| Crystal | Symmetry | Method | Result |
|---|---|---|---|
| La2NiPt3Al4 | P-4m2, No. 115 | r2SCAN | mean Bader basin volume (La) 21.1 Å³; mean Bader basin volume (Ni) 19.6 Å³; mean Bader basin volume (Pt) 32.6 Å³; mean Bader basin volume (Al) 7.9 Å³ |
| Sr2In7Si | P-4m2 | r2SCAN | mean Bader basin volume (Sr) 22.8 Å³; mean Bader basin volume (In) 29.9 Å³; mean Bader basin volume (Si) 28.6 Å³ |
| C5H2BrI2N | Pnma, No. 62 | r2SCAN+rVV10 | mean Bader basin volume (C) 9.6 Å³; mean Bader basin volume (H) 6.5 Å³; mean Bader basin volume (N) 14.9 Å³; mean Bader basin volume (I) 43.6 Å³; mean Bader basin volume (Br) 34.0 Å³ |
| NpIn7 | Fm-3m, No. 225 | r2SCAN | mean Bader basin volume (Np) 24.7 Å³; mean Bader basin volume (In) 26.1 Å³ |
| NaPbBi | Cmc21, No. 36 | r2SCAN+rVV10 | mean Bader basin volume (Na) 11.1 Å³; mean Bader basin volume (Pb) 38.2 Å³; mean Bader basin volume (Bi) 45.6 Å³ |
| Y2Co2In3 | C2/m, No. 12 | r2SCAN | mean Bader basin volume (Y) 17.1 Å³; mean Bader basin volume (Co) 19.4 Å³; mean Bader basin volume (In) 25.0 Å³ |
| NaGaH3BP2O10 | C2/c, No. 15 | r2SCAN | mean Bader basin volume (Na) 8.6 Å³; mean Bader basin volume (Ga) 6.7 Å³; mean Bader basin volume (H) 1.6 Å³; mean Bader basin volume (B) 1.1 Å³; mean Bader basin volume (P) 2.7 Å³; mean Bader basin volume (O) 14.5 Å³ |
| Y3ScAl4 | P4/mmm, No. 123 | r2SCAN | mean Bader basin volume (Y) 17.7 Å³; mean Bader basin volume (Sc) 12.9 Å³; mean Bader basin volume (Al) 28.2 Å³ |